Relaxed structures from a DFT study of an SnS-type monolayer of SnGeSeTe (Ge and Te above, Sn and Se below)

They can include metastable forms, forms that only their symmetry keeps from distorting, and reference structures, such as a clean host or a free molecule. Many lattices were held, and may come from another functional.

A free-standing sheet (1 Ge, 1 Se, 1 Sn and 1 Te atoms), loosely relaxed in r2SCAN+rVV10 with the lattice free:
4
Lattice="4.5151 0 0 0 4.1705 0 0 0 17" pbc="T T F"
Sn 2.714 2.085 7.08
Se 0.064 0 7.242
Ge 0.337 0 9.733
Te 2.221 2.085 9.945

A free-standing sheet (1 Ge, 1 Se, 1 Sn and 1 Te atoms), relaxed in r2SCAN+rVV10 with the lattice free:
4
Lattice="4.4769 0 0 0 4.1839 0 0 0 17" pbc="T T F"
Sn 2.674 2.092 7.072
Se 0.073 0 7.222
Ge 0.329 0 9.716
Te 2.215 2.092 9.94

A free-standing sheet (1 Ge, 1 Se, 1 Sn and 1 Te atoms), relaxed in r2SCAN+rVV10:
4
Lattice="4.4769 0 0 0 4.1839 0 0 0 17" pbc="T T F"
Sn 2.442 2.092 7.111
Se 0.203 0 7.179
Ge 0.203 0 9.661
Te 2.442 2.092 9.973

A free-standing sheet (1 Ge, 1 Se, 1 Sn and 1 Te atoms), relaxed in r2SCAN+rVV10:
4
Lattice="4.4769 0 0 0 4.1839 0 0 0 17" pbc="T T F"
Sn 2.674 2.092 7.066
Se 0.073 0 7.215
Ge 0.329 0 9.709
Te 2.215 2.092 9.934

A free-standing sheet (1 Ge, 1 Se, 1 Sn and 1 Te atoms), relaxed in r2SCAN+rVV10:
4
Lattice="4.4769 0 0 0 4.1839 0 0 0 17" pbc="T T F"
Se 1.206 0 6.833
Sn 2.757 2.092 7.787
Ge 0 0 9.047
Te 1.328 2.092 10.333

A free-standing sheet (1 Ge, 1 Se, 1 Sn and 1 Te atoms), relaxed in r2SCAN+rVV10 with the lattice free:
4
Lattice="4.2571 0 0 0 4.2571 0 0 0 17" pbc="T T F"
Sn 2.322 2.129 7.104
Se 0.194 0 7.171
Ge 0.194 0 9.663
Te 2.322 2.129 9.987

A free-standing sheet (1 Ge, 1 Se, 1 Sn and 1 Te atoms), relaxed in r2SCAN+rVV10 with the lattice free:
4
Lattice="4.2904 0.0258 0 0.0258 4.2904 0 0 0 17" pbc="T T F"
Sn 2.465 2.271 7.09
Se 0.157 4.228 7.188
Ge 0.26 0.067 9.682
Te 2.239 2.045 9.965

A free-standing sheet (1 Ge, 1 Se, 1 Sn and 1 Te atoms), relaxed in r2SCAN+rVV10:
4
Lattice="4.4769 0 0 0 4.1839 0 0 0 17" pbc="T T F"
Sn 2.442 2.245 7.097
Se 0.203 4.099 7.193
Ge 0.203 0.083 9.677
Te 2.442 1.94 9.958

A free-standing sheet (1 Ge, 1 Se, 1 Sn and 1 Te atoms), relaxed in r2SCAN+rVV10 while held at one point of the path of reversal:
4
Lattice="4.4769 0 0 0 4.1839 0 0 0 17" pbc="T T F"
Sn 2.279 2.092 7.088
Se 0.219 0 7.185
Ge 0.406 0 9.682
Te 2.387 2.092 9.97

A free-standing sheet (1 Ge, 1 Se, 1 Sn and 1 Te atoms), relaxed in r2SCAN+rVV10 while held at one point of the path of reversal:
4
Lattice="4.4769 0 0 0 4.1839 0 0 0 17" pbc="T T F"
Sn 2.439 2.246 7.083
Se 0.204 4.099 7.178
Ge 0.207 0.083 9.663
Te 2.441 1.94 9.943

A free-standing sheet (1 Ge, 1 Se, 1 Sn and 1 Te atoms), relaxed in r2SCAN with the lattice free:
4
Lattice="4.5952 0 0 0 4.1726 0 0 0 17" pbc="T T F"
Sn 2.787 2.086 7.073
Se 0.051 0 7.253
Ge 0.355 0 9.744
Te 2.237 2.086 9.93

A free-standing sheet (1 Ge, 1 Se, 1 Sn and 1 Te atoms), relaxed in r2SCAN:
4
Lattice="4.5952 0 0 0 4.1726 0 0 0 17" pbc="T T F"
Sn 2.506 2.086 7.134
Se 0.209 0 7.2
Ge 0.209 0 9.675
Te 2.506 2.086 9.986

A free-standing sheet (1 Ge, 1 Se, 1 Sn and 1 Te atoms), relaxed in r2SCAN:
4
Lattice="4.5952 0 0 0 4.1726 0 0 0 17" pbc="T T F"
Sn 2.786 2.086 7.083
Se 0.051 0 7.266
Ge 0.356 0 9.758
Te 2.237 2.087 9.94

A free-standing sheet (1 Ge, 1 Se, 1 Sn and 1 Te atoms), relaxed in r2SCAN:
4
Lattice="4.5952 0 0 0 4.1726 0 0 0 17" pbc="T T F"
Sn 2.201 2.086 7.073
Se 0.272 0 7.221
Ge 0.506 0 9.733
Te 2.453 2.086 9.969

A free-standing sheet (1 Ge, 1 Se, 1 Sn and 1 Te atoms), relaxed in r2SCAN:
4
Lattice="4.5952 0 0 0 4.1726 0 0 0 17" pbc="T T F"
Se 1.255 0 6.842
Sn 2.815 2.086 7.805
Ge 0.015 0 9.028
Te 1.346 2.086 10.325

A free-standing sheet (1 Ge, 1 Se, 1 Sn and 1 Te atoms), relaxed in r2SCAN with the lattice free:
4
Lattice="4.2769 0 0 0 4.2769 0 0 0 17" pbc="T T F"
Sn 2.333 2.138 7.124
Se 0.194 0 7.187
Ge 0.194 0 9.679
Te 2.333 2.138 10.004

A free-standing sheet (1 Ge, 1 Se, 1 Sn and 1 Te atoms), relaxed in r2SCAN with the lattice free:
4
Lattice="4.3197 0.034 0 0.034 4.3197 0 0 0 17" pbc="T T F"
Sn 2.501 2.306 7.101
Se 0.159 4.25 7.214
Ge 0.268 0.074 9.708
Te 2.245 2.05 9.973

A free-standing sheet (1 Ge, 1 Se, 1 Sn and 1 Te atoms), relaxed in r2SCAN:
4
Lattice="4.5952 0 0 0 4.1726 0 0 0 17" pbc="T T F"
Sn 2.506 2.266 7.119
Se 0.209 4.077 7.217
Ge 0.209 0.088 9.695
Te 2.506 1.915 9.965

A free-standing sheet (1 Ge, 1 Se, 1 Sn and 1 Te atoms), relaxed in r2SCAN while held at one point of the path of reversal:
4
Lattice="4.5952 0 0 0 4.1726 0 0 0 17" pbc="T T F"
Sn 2.284 2.08 7.07
Se 0.275 0.002 7.174
Ge 0.475 0.001 9.687
Te 2.397 2.089 9.965

A free-standing sheet (1 Ge, 1 Se, 1 Sn and 1 Te atoms), relaxed in r2SCAN:
4
Lattice="4.5952 0 0 0 4.1726 0 0 0 17" pbc="T T F"
Sn 2.227 2.086 7.072
Se 0.367 0 7.252
Ge 0.061 0 9.743
Te 2.775 2.086 9.929

A free-standing sheet (1 Ge, 1 Se, 1 Sn and 1 Te atoms), relaxed in PBEsol with the lattice free:
4
Lattice="4.2421 0 0 0 4.2068 0 0 0 17" pbc="T T F"
Se 0.145 0 7.156
Sn 2.39 2.103 7.152
Ge 0.25 0 9.662
Te 2.228 2.103 10.03

A free-standing sheet (1 Ge, 1 Se, 1 Sn and 1 Te atoms), relaxed in PBEsol:
4
Lattice="4.2421 0 0 0 4.2068 0 0 0 17" pbc="T T F"
Se 0.145 0 7.085
Sn 2.39 2.103 7.079
Ge 0.25 0 9.59
Te 2.228 2.103 9.957

A free-standing sheet (1 Ge, 1 Se, 1 Sn and 1 Te atoms), relaxed in PBEsol:
4
Lattice="4.2421 0 0 0 4.2068 0 0 0 17" pbc="T T F"
Se 0.192 0 7.062
Sn 2.315 2.103 7.066
Ge 0.195 0 9.566
Te 2.312 2.103 9.943

A free-standing sheet (1 Ge, 1 Se, 1 Sn and 1 Te atoms), relaxed in PBEsol:
4
Lattice="4.2421 0 0 0 4.2068 0 0 0 17" pbc="T T F"
Se 1.083 0 6.826
Sn 2.644 2.103 7.709
Ge 4.205 0 9.128
Te 1.324 2.103 10.336

A free-standing sheet (1 Ge, 1 Se, 1 Sn and 1 Te atoms), relaxed in PBEsol with the lattice free:
4
Lattice="4.2149 0 0 0 4.2149 0 0 0 17" pbc="T T F"
Se 0.192 0 7.06
Sn 2.299 2.107 7.066
Ge 0.192 0 9.565
Te 2.299 2.107 9.946

A free-standing sheet (1 Ge, 1 Se, 1 Sn and 1 Te atoms), relaxed in PBEsol with the lattice free:
4
Lattice="4.2212 0.0052 0 0.0052 4.2212 0 0 0 17" pbc="T T F"
Sn 2.349 2.157 7.063
Se 0.169 4.193 7.064
Ge 0.226 0.034 9.57
Te 2.255 2.064 9.941

A free-standing sheet (1 Ge, 1 Se, 1 Sn and 1 Te atoms), relaxed in PBEsol:
4
Lattice="4.2421 0 0 0 4.2068 0 0 0 17" pbc="T T F"
Sn 2.314 2.163 7.063
Se 0.193 4.169 7.064
Ge 0.193 0.046 9.569
Te 2.314 2.036 9.941

A free-standing sheet (1 Ge, 1 Se, 1 Sn and 1 Te atoms), relaxed in PBEsol while held at one point of the path of reversal:
4
Lattice="4.2421 0 0 0 4.2068 0 0 0 17" pbc="T T F"
Se 0.182 0 7.062
Sn 2.325 2.103 7.066
Ge 0.209 0 9.566
Te 2.298 2.103 9.943

A free-standing sheet (1 Ge, 1 Se, 1 Sn and 1 Te atoms), relaxed in PBEsol while held at one point of the path of reversal:
4
Lattice="4.2421 0 0 0 4.2068 0 0 0 17" pbc="T T F"
Sn 2.312 2.163 7.082
Se 0.192 4.169 7.082
Ge 0.195 0.045 9.588
Te 2.314 2.036 9.96

A free-standing sheet (1 Ge, 1 Se, 1 Sn and 1 Te atoms), relaxed in LDA with the lattice free:
4
Lattice="4.2019 0 0 0 4.1714 0 0 0 17" pbc="T T F"
Se 0.145 0 7.168
Sn 2.363 2.086 7.153
Ge 0.244 0 9.66
Te 2.213 2.086 10.02

A free-standing sheet (1 Ge, 1 Se, 1 Sn and 1 Te atoms), relaxed in LDA:
4
Lattice="4.2019 0 0 0 4.1714 0 0 0 17" pbc="T T F"
Se 0.147 0 7.095
Sn 2.362 2.085 7.079
Ge 0.244 0 9.588
Te 2.213 2.086 9.947

A free-standing sheet (1 Ge, 1 Se, 1 Sn and 1 Te atoms), relaxed in LDA:
4
Lattice="4.2019 0 0 0 4.1714 0 0 0 17" pbc="T T F"
Se 0.191 0 7.078
Sn 2.293 2.086 7.071
Ge 0.191 0 9.569
Te 2.291 2.086 9.937

A free-standing sheet (1 Ge, 1 Se, 1 Sn and 1 Te atoms), relaxed in LDA:
4
Lattice="4.2019 0 0 0 4.1714 0 0 0 17" pbc="T T F"
Se 1.063 0 6.845
Sn 2.629 2.086 7.698
Ge 4.152 0 9.138
Te 1.323 2.086 10.319

A free-standing sheet (1 Ge, 1 Se, 1 Sn and 1 Te atoms), relaxed in LDA with the lattice free:
4
Lattice="4.1786 0 0 0 4.1786 0 0 0 17" pbc="T T F"
Se 0.19 0 7.076
Sn 2.279 2.089 7.071
Ge 0.19 0 9.568
Te 2.279 2.089 9.94

A free-standing sheet (1 Ge, 1 Se, 1 Sn and 1 Te atoms), relaxed in LDA with the lattice free:
4
Lattice="4.1839 0.0044 0 0.0044 4.1839 0 0 0 17" pbc="T T F"
Sn 2.325 2.135 7.068
Se 0.168 4.157 7.079
Ge 0.222 0.032 9.572
Te 2.238 2.048 9.936

A free-standing sheet (1 Ge, 1 Se, 1 Sn and 1 Te atoms), relaxed in LDA:
4
Lattice="4.2019 0 0 0 4.1714 0 0 0 17" pbc="T T F"
Sn 2.292 2.141 7.068
Se 0.191 4.135 7.08
Ge 0.191 0.044 9.572
Te 2.292 2.023 9.935

A free-standing sheet (1 Ge, 1 Se, 1 Sn and 1 Te atoms), relaxed in LDA while held at one point of the path of reversal:
4
Lattice="4.2019 0 0 0 4.1714 0 0 0 17" pbc="T T F"
Se 0.181 0 7.078
Sn 2.303 2.086 7.071
Ge 0.206 0 9.569
Te 2.277 2.086 9.938

A free-standing sheet (1 Ge, 1 Se, 1 Sn and 1 Te atoms), relaxed in LDA while held at one point of the path of reversal:
4
Lattice="4.2019 0 0 0 4.1714 0 0 0 17" pbc="T T F"
Sn 2.291 2.143 7.082
Se 0.19 4.135 7.093
Ge 0.193 0.043 9.585
Te 2.293 2.022 9.949
